When V(C5H7O2)3(cr) (molecular crystal, space group P21/c) is calculated with rev-vdW-DF2 (remark: this method missed its lab check on differences between like compounds; melting and decomposition are ignored; this method overstates metal-organics' vapor pressures, on average over tenfold; the crystal's vibrations may need more k-points; this functional's sublimation energies depend on the pseudopotentials), the base-10 logarithm of the vapor pressure in Pa at 25 °C is -4.3, the base-10 logarithm of the vapor pressure in Pa at 100 °C is 0.4, the base-10 logarithm of the vapor pressure in Pa at 150 °C is 2.6, the base-10 logarithm of the vapor pressure in Pa at 200 °C is 4.3 and the sublimation point at 1 Torr is 411 K. We ran rev-vdW-DF2 on solid Hf(C6H10NO2)2(OtBu)2 (C6H10NO2 has SMILES CC([O-])=CC(=O)N(C)C) (molecular crystal, sp. gr. C2/c, Z(primitive) = 2, assumed isotypic with the Ti analogue) (remark: this method missed its lab check on differences between like compounds; melting and decomposition are ignored; this method overstates metal-organics' vapor pressures, on average over tenfold; a very soft mode may overstate the entropy and pressure; this functional's sublimation energies depend on the pseudopotentials) and found that its base-10 logarithm of the vapor pressure in Pa at 25 °C is -5.1, its base-10 logarithm of the vapor pressure in Pa at 75 °C is -1.3, its base-10 logarithm of the vapor pressure in Pa at 125 °C is 1.6, its base-10 logarithm of the vapor pressure in Pa at 175 °C is 3.8 and its sublimation point at 1 Torr is 409 K. We ran PBE0-D4//rev-vdW-DF2 on Fe₂(CO)₆(Se₂) as a crystalline solid (molecular solid crystallizing in P1̄, primitive cell containing 2 formula units) (remark: the same calculation in rev-vdW-DF2 missed its lab check on differences between like compounds; melting and decomposition are ignored; this method overstates metal-organics' vapor pressures, on average over tenfold) and found that its base-10 logarithm of the vapor pressure in Pa at 0 °C is -0.9, its base-10 logarithm of the vapor pressure in Pa at 25 °C is 0.5, its base-10 logarithm of the vapor pressure in Pa at 50 °C is 1.8, its base-10 logarithm of the vapor pressure in Pa at 100 °C is 3.7 and its sublimation point at 1 Torr is 331 K. We ran PBE0-D4//rev-vdW-DF2 on solid Ga2(tBu)4(CH5N2)2 (CH5N2 has SMILES C[N-]N) (hypothetical P21/c molecular crystal with the packing of its Al counterpart, primitive cell with Z = 2, disorder represented by an ordered model) (remark: the same calculation in rev-vdW-DF2 missed its lab check on differences between like compounds; melting and decomposition are ignored; this method overstates metal-organics' vapor pressures, on average over tenfold) and found that its base-10 logarithm of the vapor pressure in Pa at 25 °C is -1.1, its base-10 logarithm of the vapor pressure in Pa at 125 °C is 3.5, its base-10 logarithm of the vapor pressure in Pa at 175 °C is 5.0, its base-10 logarithm of the vapor pressure in Pa at 225 °C is 6.2 and its sublimation point at 1 Torr is 363 K. We ran PBE0-D4//rev-vdW-DF2 on solid Os(C10H22N2)O2 (C10H22N2 has SMILES CC(C)(C)[N-]CC[N-]C(C)(C)C) (molecular crystal, space group Pbcn, 4 formula units per primitive cell) (remark: the same calculation in rev-vdW-DF2 missed its lab check on differences between like compounds; melting and decomposition are ignored; this method overstates metal-organics' vapor pressures, on average over tenfold) and found that its base-10 logarithm of the vapor pressure in Pa at 25 °C is -1.3, its base-10 logarithm of the vapor pressure in Pa at 100 °C is 2.3, its base-10 logarithm of the vapor pressure in Pa at 150 °C is 3.9, its base-10 logarithm of the vapor pressure in Pa at 200 °C is 5.2 and its sublimation point at 1 Torr is 369 K.